Within PBEsol+D3(BJ), Ca1 S1 Se1 Sn1 (No. 119) is found to have an E_form of -1.5 eV per atom.
Within PBEsol+D3, ordered Ba0.75Sr0.25Po (No. 221) is found to have a volume per atom of 42 Å3/atom.
zinc diphosphide (010) (No. 33) (7.6 Å film) was studied in r2SCAN+D3(BJ), where its surface energy σ equals 1.4 J/m2.
Ca3 Cr1 N3 (001) (No. 63) (12.5 Å film) was studied in r²SCAN, where its average nearest-neighbour interatomic distance equals 2.038 Å, its vertical distance between the film's topmost and bottommost nuclei equals 10.04 Å and its minimum distance between any two atoms equals 1.735 Å.
Within MVS, Ag6 Au7 (10-11) (No. 166) (13.9 Å film) is found to have a workfunction of 4.3 eV.
A neutral Pd-site vacancy (VPd) (next to 4 Ge, 4 Ni, 4 Pd and 1 Si) in ordered PdNiGe0.5Si0.5 (No. 99) (24-atom cell, from the pure elements) was studied in r²SCAN, where its E_form equals 1.7 eV.
LaTl2BiSe4 (P2/m) was studied in DFT-LDA (remark: doubtful: it includes the strain energy of another functional's geometry), where its E_form equals -0.8 eV per atom.
Within HSE, a neutral Zr-on-Sc antisite in ScHfZr6 (Amm2) (32-atom cell) is found to have an average DOS within approximately ±0.4 eV of the Fermi level of 0.595 states/eV per atom.
Within r²SCAN, La6Pd3PtGe4 (C2) is found to have an average distance d_avg from Pd to the 5 nearest atoms of 2.749 Å and an average distance d_avg from Pt to the 5 nearest atoms of 2.744 Å.
Within DFT-LDA, Ga on the B site (GaB) in B2 Mo5 P1 (No. 69) (1 in 8) (remark: doubtful: it includes the strain energy of another functional's geometry) is found to have a substitutional energy of 2.3 eV.
Within GGA-PBEsol, Al1 Co3 Mo2 Ti6 (No. 65) is found to have an average DOS within approximately ±0.4 eV of the Fermi level of 0.819 states/eV per atom, a spin polarization near EF of 4.54 %, a maximum site-projected spin moment of 0.392 μB and a formation energy referenced to the Cmmm phases of Ti3MoAl2 and Ti3MoCo2 of 43.51 meV per atom.
Bi2 F1 In1 O4 (010) (No. 12) (3.4 Å film) was studied in r²SCAN, where its surface energy σ equals 0.6 J/m2.